DFT results

- RbNaTiO3 (C2/c): r2SCAN with spin–orbit coupling r2SCAN band gap with spin-orbit coupling 4.07 eV
- cesium manganese tin chloride CsMnSn$_2$Cl$_8$ (P$\bar{1}$): r2SCAN+U+rVV10 shifted to the HSE06 gap computed excess of the optical onset over the energy gap 0.02 eV, absorption threshold for vertical transitions at α = 10 μm⁻¹ 3.14 eV, direct optical absorption coefficient α at λ = 589 nm 2.5 per μm, η$_{max}$ of an ideal 0.5 μm thick solar cell (direct transitions only) 22.3 %
- Hf$_2$O$_5$S$_2$Sm$_2$ (I4/mmm): r2SCAN meta-GGA ΔE(VB1–VB2) 0.00 eV
- C$_4$H$_{20}$MnN$_2$O$_{10}$S$_2$ (P$\bar{1}$): r2SCAN+U+rVV10 number of electrons in occupied 2p states per C atom 2.8, normalized first moment of the occupied C 2p projected density of states about the VBM -6.40 eV, number of electrons in occupied 2p states per O atom 5.0, normalized first moment of the occupied O 2p projected density of states about the VBM -4.21 eV, number of electrons in occupied 3p states per S atom 2.1, normalized first moment of the occupied S 3p projected density of states about the VBM -5.41 eV
- intermetallic La$_2$ScZrPt$_2$ (Ibam): r2SCAN meta-GGA (remark: metallic, and in good metals electrons carry most of the heat) K/μ 3.93, P-wave velocity V$_P$ 3.60 km s⁻¹, shear wave velocity 1.57 km s⁻¹, average sound velocity 1.77 km s⁻¹, Debye temperature 180 K, theoretical minimum κ$_L$ 0.43 W m-1 K-1
- intermetallic Ta$_4$Zn$_3$ (P6/mmm): r2SCAN meta-GGA imaginary part of the interband dielectric function at 3 eV 13, imaginary part of the interband dielectric function at 5 eV 10
- intermetallic La$_2$AgGa$_{10}$ (I4/mmm): r2SCAN meta-GGA modulus of rigidity (G) 34.2 GPa, E-modulus 89.0 GPa, Poisson ratio 0.30, ρ$_{calc}$ 6.90 g/cc, K 75.2 GPa, universal anisotropy index A^U 1.2
- iron nickel arsenide FeNiAs$_6$ (C2/m): r2SCAN meta-GGA number of electrons in occupied 3d states per Fe atom 7.1, barycentre of the filled part of the Fe 3d band referenced to the Fermi energy -1.62 eV, number of electrons in occupied 3d states per Ni atom 8.7, barycentre of the filled part of the Ni 3d band referenced to the Fermi energy -2.96 eV, number of electrons in occupied 4s states per As atom 1.7, barycentre of the filled part of the As 4s band referenced to the Fermi energy -11.15 eV